According to PBEsol, Sc12MnCoTe4 (space group P-62m) (at 6 GPa) has an atomic volume of 20 Å3/atom.

According to PBEsol, Li2HfO3 (space group C2/c) has a crystallographic density Dx of 6.802 g cm⁻³, a ⟨dNN⟩ of 2.059 Å, a lattice parameter a of 5.324 Å, a unit-cell edge length b of 8.936 Å, a unit-cell parameter c of 5.322 Å and a β angle of the conventional unit cell of 112.0 °. As measured, Li2HfO3 (Cc) has a density of 6.54 g/cm³ (directly measured, not X-ray density).

At the SevenNet-l3i5 (machine-learned potential) level, NbWGe2Si2 (space group Cm, no. 8) (+1% biaxial strain in the (001) plane) shows an atomic volume of 15 Å3/atom.

At the r2SCAN level, iron monoaluminide (space group Pm-3m, no. 221) (+1.6% biaxial strain in the (001) plane) shows a net magnetic moment μ of 1.0 μ_B/atom.

At the GFN1-xTB (tight binding) level, rhombohedral tungsten disulphide (remark: doubtful: it relaxed to a cell whose proportions differ from the given one's by over 8%) shows an arithmetic mean of the Voigt and Reuss shear moduli of 38.57 GPa, a Young's modulus (Voigt–Reuss–Hill average) of 95.89 GPa, an elastic tensor component C11 of 207.3 GPa, an elastic tensor component C12 of 39.98 GPa and an elastic tensor component C13 of 15.36 GPa. Experiment gives WS2 (P63/mmc) a Young's modulus of 302.4 GPa (monolayer).

According to PBE, alpha-cristobalite silicon dioxide (-1% uniaxial strain along [001]) has a ΔE vs. the undeformed cell of 0.422 meV/atom and a uniaxial tensile stress (negative in compression) of -0.457 GPa.

According to PBEsol, CaLa2S4 (space group I-42d) (+1% biaxial strain in the (001) plane) has a lowest Γ-point phonon frequency excluding acoustic modes (imaginary reported as negative) of 86.05 1/cm, a direction-averaged optical dielectric constant of 7.789, a directionally averaged long-wavelength refractive index of 2.791 and a birefringence Δn (ne − no) of 0.030. As measured, unstrained CaLa2S4 (I-43d) has a refractive index of 2.6 (single crystal, long-wavelength electronic limit n_inf, extrapolated).

According to PET-OMAD-S (machine-learned potential), ZrMg (space group P4/mmm) (on the lattice of PdMg) has a lowest Γ-point phonon frequency excluding acoustic modes (imaginary reported as negative) of 375.1 1/cm.

According to PBEsol, Ba2ZrTiO6 (space group P4mm, no. 99) (-1% biaxial strain in the (110) plane) has a lattice strain perpendicular to the (110) planes of 0.657 %.

According to PBEsol, Y2AgO4 (space group I4/mmm) (at 8 GPa) has an atomic volume of 12 Å3/atom.

According to vdW-DF-C09, SnCdTiTe4 (space group R3m, no. 160) (remark: doubtful: it includes the strain energy of another functional's geometry) has a ΔEf of -0.3 eV per atom.

At the r2SCAN level, PtTl4 (space group Im-3m, no. 229) (at 2 GPa) shows an atomic volume of 28 Å3/atom.

According to r2SCAN, ScPb2BiO6 (space group Fm-3m, no. 225) (on the lattice of ScPb2TaO6) has a calculated minimum direct band gap of 2.894 eV.

At the PBEsol level, Rb2N2O3Se2S (space group Pm) (-0.8% biaxial strain in the (001) plane) (remark: doubtful) shows a directionally averaged hole effective mass (harmonic mean) of 2.971 m_0.

At the PBEsol level, a two-dimensional structure of WMo2ReSe8 shows an electron work function of 4.1 eV.

According to PBE, CoGaAl (space group F-43m) has an elastic tensor component C44 of 43.84 GPa, a Poisson's ratio from the Hill-averaged bulk and shear moduli of 0.336, a longitudinal sound velocity vl (polycrystalline) of 5.509 km/s, an isotropic aggregate VS of 2.737 km/s and a Debye temperature from elastic constants of 369.4 K.